Task: estimate the PBEsol at r2SCAN's lattice result for carbon at an interstitial site next to oxygen at an interstitial site in silicon (charge +1, Cs symmetry, local vibrational mode: the 2nd highest of 4).
Answer: harmonic vibrational frequency (64-site supercell, single k-point) 778 cm^-1

Task: estimate the PBEsol result for the band of the O-H stretch of OH bonded to Hf (one mode per cell) at the reacting site after the step Hf-O-H* + HfCl4 → Hf-O-HfCl3* + HCl (earlier: HfCl4 binds at O-H and loses Cl as HCl, then H2O replaces the grafted group's Cl with OH, releasing HCl (three times)) on hydroxylated (101) face of α-cristobalite SiO$_2$ with 4.9 OH nm⁻² present as single silanols (1.6 nm² surface cell) (remark: such values missed their lab check in r2SCAN+rVV10; the product may have lower forms).
Answer: harm. freq. 3755 cm^-1